HSE06 run on tetragonal HfPd4Sb4Zr2 [#121] finished: calculated least direct gap = 1.40 eV, calculated band gap with spin-orbit coupling = 0.76 eV, calculated least direct gap with spin-orbit coupling = 1.33 eV